DFT results

| compound | space group | case | functional | remark | result |
|---|---|---|---|---|---|
| FeSO4 | Pnma | Al substituting for Fe, 1 in 8 | r2SCAN+rVV10 | - | M$_{tot}$ per cell 27 μ_B; largest local magnetic moment (spin contribution) 3.468 μ_B |
| Mg3MoO6 | R3 | neutral Mg-on-Mo antisite, 70-atom cell | OFR2 | - | M$_{tot}$ per cell 4 μ_B; largest local magnetic moment (spin contribution) 0.442 μ_B |
| 3R-copper(I) gallium oxide | - | substitutional Nb on the Ga site, Nb doping level: 14.3% | hybrid DFT (HSE06) | doubtful | M$_{tot}$ per cell 2 μ_B |
| Li$_2$MgMnF$_6$ | R3, No. 146 | neutral Mg-on-Mn antisite defect, 40-atom simulation cell | DFT (r2SCAN) | - | M$_{tot}$ per cell 15 μ_B; largest local magnetic moment (spin contribution) 4.394 μ_B |
| Cu2HgGeS2Se2 | C2 | Cl substituting for Se, 1 in 8 | vdW-DF2 | doubtful: the moment doesn't fit the electron count, so bands are partly filled on this k-mesh | M$_{tot}$ per cell 0.563 μ_B; largest local magnetic moment (spin contribution) 0.088 μ_B |
| barium zirconium oxide | I4/mcm, No. 140 | substitutional Re on the Zr site, site fraction 1/6 | BEEF-vdW | - | M$_{tot}$ per cell 3.001 μ_B; largest local magnetic moment (spin contribution) 2.156 μ_B |
| WCrMn$_4$ | F$\bar{4}$3m, No. 216 | neutral Mn-on-W antisite defect, 24-atom simulation cell | TM | doubtful | M$_{tot}$ per cell 0.532 μ_B |
| magnesium disulfate | P$\bar{1}$, No. 2 | substitutional Au on the Mg site (site 1 of 2), site fraction 1/4 | MS-B86bl | - | M$_{tot}$ per cell 1 μ_B; largest local magnetic moment (spin contribution) 0.599 μ_B |
| ordered LiTa$_{0.5}$Nb$_{0.5}$O$_3$ | P4mm, No. 99 | substitutional Ti on the Nb site, site fraction 1/4 | DFT (PBEsol) | doubtful | M$_{tot}$ per cell 0.104 μ_B; largest local magnetic moment (spin contribution) 0.012 μ_B |
| M-gadolinium orthoniobate | - | substitutional N on the O site (3-fold site), site fraction 1/16 | DFT (PBEsol) | doubtful: the run may have ended in a false, metastable or unconverged electronic or spin state | M$_{tot}$ per cell 29 μ_B |
| BaCu$_2$O$_2$ | I4$_1$/amd, No. 141 | substitutional As on the O site, site fraction 1/12 | DFT (r2SCAN) | - | M$_{tot}$ per cell 1 μ_B; largest local magnetic moment (spin contribution) 0.185 μ_B |
| K$_6$CdTe$_4$ | P6$_3$mc, No. 186 | neutral missing Cd atom, 44-atom simulation cell | DFT (PBEsol) | - | M$_{tot}$ per cell 2 μ_B; largest local magnetic moment (spin contribution) 0.211 μ_B |
| In$_2$Ga$_2$Al$_3$N$_7$ | R3m, No. 160 | neutral missing In atom (site 1 of 2), 42-atom simulation cell | MVS | - | M$_{tot}$ per cell 2.938 μ_B; largest local magnetic moment (spin contribution) 0.520 μ_B |
| CoPd$_6$Zn | P4/mmm, No. 123 | neutral missing Zn atom, 32-atom simulation cell | r2SCAN+rVV10 | doubtful | M$_{tot}$ per cell 14.17 μ_B |
| ordered Sr$_{0.75}$Ca$_{0.25}$HfO$_3$ | Pm, No. 6 | substitutional Sc on the Hf site (site 2 of 2), site fraction 1/8 | DFT (r2SCAN) | - | M$_{tot}$ per cell 0.998 μ_B; largest local magnetic moment (spin contribution) 0.129 μ_B |
| ZnTiSiO$_5$ | Cc, No. 9 | substitutional Sb on the Si site, site fraction 1/4 | DFT (PBEsol) | - | M$_{tot}$ per cell 1 μ_B; largest local magnetic moment (spin contribution) 0.152 μ_B |